DFT results

We ran r2SCAN shifted to the HSE06 gap on KScO₂ in P6₃/mmc, hexagonal and found that its ordinary index no at 589 nm (E ⊥ c) is 1.91 and its refractive index for 589 nm light polarised parallel to the c-axis is 1.82.

When PrHIBr in P3̄m1, trigonal is calculated with r2SCAN+rVV10 shifted to the HSE06 gap, the ordinary index no at 589 nm (E ⊥ c) is 2.30 and the refractive index for 589 nm light polarised parallel to the c-axis is 2.23.

We ran r2SCAN+rVV10 shifted to the HSE06 gap on Fr5AuPoO2 in P4/mmm and found that its ordinary index no at 589 nm (E ⊥ c) is 2.11 and its refractive index for 589 nm light polarised parallel to the c-axis is 2.23.

We ran r2SCAN+rVV10 shifted to the HSE06 gap on C₆H₁₃InO₃ in P1, triclinic and found that its index of refraction at 30° to the b-axis for a wavelength of 589 nm is 1.59, its n (λ = 589 nm, E at 38° to a) is 1.61 and its n (λ = 589 nm, E at 54° to a) is 1.64.

When Li2FePuO6 in R3 is calculated with r2SCAN+U shifted to the HSE06 gap, the ordinary index no at 589 nm (E ⊥ c) is 2.80 and the refractive index for 589 nm light polarised parallel to the c-axis is 2.88.

We ran r2SCAN+rVV10 shifted to the HSE06 gap on K3SmAs2S8 in C2/c and found that its n (λ = 589 nm, E at 31° to a) is 2.13, its principal index of refraction at λ = 589 nm with vibration direction 57° from c is 2.22 and its refractive index n along [010] at λ = 589 nm is 2.26.

When Na₂Mn₃PuS₆ in C2/m, monoclinic is calculated with r2SCAN shifted to the HSE06 gap, the index of refraction at 20° to the b-axis for a wavelength of 589 nm is 2.09, the principal index of refraction at λ = 589 nm with vibration direction 57° from c is 2.58 and the principal index of refraction at λ = 589 nm with vibration direction 34° from c is 2.98.

When C₁₃H₁₁Cl₂N in P1̄, triclinic is calculated with r2SCAN+rVV10 shifted to the HSE06 gap, the index of refraction at 38° to the b-axis for a wavelength of 589 nm is 1.58, the n (λ = 589 nm, E at 43° to a) is 1.98 and the index of refraction at 53° to the b-axis for a wavelength of 589 nm is 2.19.

We ran r2SCAN+U shifted to the HSE06 gap on CaV(PO₄)₂ in C2/m, monoclinic and found that its index of refraction at 15° to the b-axis for a wavelength of 589 nm is 1.84, its principal index of refraction at λ = 589 nm with vibration direction 23° from c is 1.84 and its n (λ = 589 nm, E at 20° to a) is 2.02.

We ran r2SCAN shifted to the HSE06 gap on CaB₂S₄ in Cc, monoclinic and found that its n (λ = 589 nm, E at 41° to a) is 2.29, its refractive index n along [010] at λ = 589 nm is 2.35 and its principal index of refraction at λ = 589 nm with vibration direction 20° from c is 2.38.

We ran r2SCAN shifted to the HSE06 gap on RbNi2S3 in R-3m and found that its ordinary index no at 589 nm (E ⊥ c) is 3.29 and its refractive index for 589 nm light polarised parallel to the c-axis is 2.49.

We ran r2SCAN+rVV10 shifted to the HSE06 gap on C₈H₁₂O₂S in P2₁, monoclinic and found that its n (λ = 589 nm, E at 34° to a) is 1.62, its refractive index n along [010] at λ = 589 nm is 1.70 and its principal index of refraction at λ = 589 nm with vibration direction 26° from c is 1.71.